spinel Y2CdSe4 (Fd-3m) by DD-RSH-CAM with spin-orbit coupling -> theoretical VBM–CBM gap 1.8 eV
La₄Nd₂O₉ (C2/m, no. 12) by HSE06 (remark: 4f levels left out) -> theoretical VBM–CBM gap 4.9 eV
HgBe3Te4 (Pmn21) by HSE06 -> theoretical VBM–CBM gap 1.9 eV
Ta8W7Au6 (I4/mmm) by r²SCAN -> theoretical VBM–CBM gap 0.0 eV
La₃IrO₇ (Cmcm, no. 63) by HSE06 -> theoretical VBM–CBM gap 1.4 eV
Ga2ZrSe4 (P3m1) by HSEsol -> theoretical VBM–CBM gap 0.8 eV
Co₃₁Pt₉Cu₆Ge₂ (Cm, no. 8) by r²SCAN -> theoretical VBM–CBM gap 0.0 eV
NaNbSe₂ (P6₃/mmc, no. 194) by HSE06 -> theoretical VBM–CBM gap 1.0 eV
Mn₂HfO₆ (P3̄1m, no. 162) by HSE06 -> theoretical VBM–CBM gap 3.6 eV
GeOsS (Pmn2₁, no. 31) by HSE06 -> theoretical VBM–CBM gap 1.5 eV
Cd19Te15Se4 (P3) by r²SCAN+rVV10 -> theoretical VBM–CBM gap 0.9 eV
SrGd₃YSi₃O₁₃ (P6₃, no. 173) by HSE06 -> theoretical VBM–CBM gap 6.4 eV
RbNa₂PO₄ (I4̄2m, no. 121) by r²SCAN -> theoretical VBM–CBM gap 4.9 eV
Nb2Co2AlSb (P-4m2) by r²SCAN -> theoretical VBM–CBM gap 0.4 eV
columbite-type NiV2O6 (Pbcn) by r²SCAN+U -> theoretical VBM–CBM gap 2.1 eV
CsScTe2 (I4/mcm) by an optimally tuned hybrid with spin-orbit coupling -> theoretical VBM–CBM gap 3.1 eV
Ca₃AlP₃ (P6₃/m, no. 176) by HSE06 -> theoretical VBM–CBM gap 2.0 eV
Li₄Ho₃ScTe₈ (P3̄m1, no. 164) by HSE06 (remark: 4f levels left out) -> theoretical VBM–CBM gap 1.4 eV
Be₁₅PtSe₁₆ (C2/m, no. 12) by r²SCANh -> theoretical VBM–CBM gap 2.4 eV
LiHoGe₂Te₄ (Pbam, no. 55) by HSE06 (remark: 4f levels left out) -> theoretical VBM–CBM gap 1.2 eV
Sc₉B₆N₄H₄ (P3m1, no. 156) by r²SCAN -> theoretical VBM–CBM gap 0.0 eV
Dy₂O₃ (P3̄m1, no. 164) by r²SCAN+rVV10 (remark: 4f levels left out) -> theoretical VBM–CBM gap 4.7 eV; vs expt.: Dy2O3 (Ia-3): band gap 4.9 eV
Ag₁₆Cd₈Ge₇RuS₃₂ (P1, no. 1) by r²SCANh -> theoretical VBM–CBM gap 1.2 eV
Ca₇Mn₁₆BeAs₁₆ (Cm, no. 8) by HSE06 -> theoretical VBM–CBM gap 0.6 eV
BaWS₄ (Pnma, no. 62) by HSE06 -> theoretical VBM–CBM gap 2.3 eV
ScTi₂W₂NiCu₃ (I4mm, no. 107) by r²SCAN -> theoretical VBM–CBM gap 0.0 eV
CuHgSBr (P2₁/m, no. 11) by HSE06 -> theoretical VBM–CBM gap 2.1 eV
La₅Al₃Ti₃O₁₈ (C2/m, no. 12) by HSE06 -> theoretical VBM–CBM gap 4.2 eV
BaCaLaZnO4F (Fmmm) by PBE0 -> theoretical VBM–CBM gap 5.9 eV
HfMo₂O₈ (P3̄1c, no. 163) by HSE06 -> theoretical VBM–CBM gap 4.7 eV
InAl4As5 (P21), start: r²SCAN by GW (G₀W₀@r²SCAN) -> theoretical VBM–CBM gap 2.5 eV
VO(PO4) (P4/n) by HSE06 -> theoretical VBM–CBM gap 3.6 eV